First-principles data

Q: What does r2SCAN ΔSCF on r2SCAN+rVV10 geometries give for a surface Ga atom (bonded to 4 O, and to N of the adsorbate; 1.7 Å below the adsorbate-free surface's top heavy atom) beside intact adsorbed ZrCp(NMe2)3 on bare amorphous InGaZnO4 substrate (coverage 0.86 per nm²) (remark: its lab check passed, but had no case like this; one small patch, and a learned potential made the glass; its calibration, in a metal, may not carry over; at best metastable, as a reacted form is lower)?
A: The Ga 2p3/2 BE (vs. E_vac of the adsorbate-free surface, one-point calibration to experiment) is 1122.79 eV.